compound; symmetry; theory; result
NbNi₂Pt₂; C2/c, No. 15; r2SCAN; "average Bader volume of Nb 11.9 Å³; average Bader volume of Ni 11.1 Å³; average Bader volume of Pt 17.4 Å³"
La₂Pd₂Ge; C2/c, No. 15; r2SCAN; "average Bader volume of La 22.1 Å³; average Bader volume of Pd 22.1 Å³; average Bader volume of Ge 24.6 Å³"
Bi₂NiSnO₆; P2₁/c, No. 14; r²SCAN+U; "average Bader volume of Bi 16.8 Å³; average Bader volume of Ni 9.0 Å³; average Bader volume of Sn 9.7 Å³; average Bader volume of O 12.4 Å³"
Sc₁₁Nb₃O₂₄; P1, No. 1; r2SCAN; "average Bader volume of Sc 8.4 Å³; average Bader volume of Nb 9.0 Å³; average Bader volume of O 12.9 Å³"
TaFe₄Ag; F4̄3m, No. 216; r2SCAN; "average Bader volume of Ta 15.2 Å³; average Bader volume of Fe 12.2 Å³; average Bader volume of Ag 16.7 Å³"
LaRh₂In; P6₃/mmc, No. 194; r2SCAN; "average Bader volume of La 20.9 Å³; average Bader volume of Rh 21.2 Å³; average Bader volume of In 19.8 Å³"
VCrMn₂; P4/mmm, No. 123; r2SCAN; "average Bader volume of V 12.1 Å³; average Bader volume of Cr 13.6 Å³; average Bader volume of Mn 14.8 Å³"
LiIn5Se8; P-42m; r²SCAN+rVV10; "average Bader volume of Li 3.8 Å³; average Bader volume of In 21.1 Å³; average Bader volume of Se 35.4 Å³"